Calculated properties

Si(110) surface with all other sites capped by H, band of the As-H stretch of AsH2 bonded to Si (one mode per cell) at the reacting site after the step AsH3(g) → AsH2* + H* (at two bonded surface atoms (bare Si and bare Si)), 1.3 nm² cell; PBEsol (remark: not checked against measurements; the product may have lower forms; rough, from few k-points); infrared intensity (per cell, summed over both in-plane directions) 20 km/mol
amorphous SiO2 with 4.1 OH per nm², band of the symmetric C-H stretch of CH3 bonded to N (2 modes per cell) at the reacting site after the step O-H* + O-Hf(C5H5)(NMe2)2* → (O)2Hf(C5H5)(NMe2)* + HNMe2 (earlier: HfCp(NMe2)3 binds at O-H and loses NMe2 as HNMe2), 1.5 nm² cell; PBEsol (remark: not checked against measurements; one small patch, and a learned potential made the glass; the product may have lower forms); infrared intensity (per cell, field normal to the surface) 320 km/mol
(0001) surface of β-Si₃N₄ bearing 6.0 NH₂ and 6.0 NH per square nanometer, band of the rock of NH2 bonded to Si (the lower in wavenumber of 2 such; one mode per cell) at the reacting site after the step N-H* + HfCp(NMe2)3 → N-Hf(C5H5)(NMe2)2* + HNMe2, 1.5 nm² cell; r2SCAN+rVV10 (remark: not checked against measurements; the product may have lower forms; less sure, as it couples to atoms that were held); infrared intensity (per cell, field normal to the surface) 5.1 km/mol
hydroxylated α-Al₂O₃(0001) with a bridging OH density of 15.3 nm⁻², band of the O-H stretch of OH bonded to two Al (the lower in wavenumber of 2 such; 2 modes per cell) at the reacting site before the step O-H* + HfCl4 → O-HfCl3* + HCl, 1.4 nm² cell; r2SCAN+rVV10 (remark: not checked against measurements); infrared intensity (per cell, field normal to the surface) 16 km/mol
hydroxylated monoclinic HfO₂(1̄11) with terminal and bridging OH densities of 2.3 and 2.3 nm⁻² respectively, band of the O-H stretch of hydrogen-bonded OH bonded to two Hf (3 modes per cell) at the reacting site before the step O-H* + HfI4 → O-HfI3* + HI, 1.3 nm² cell; PBEsol (remark: not checked against measurements); infrared intensity (per cell, field normal to the surface) 140 km/mol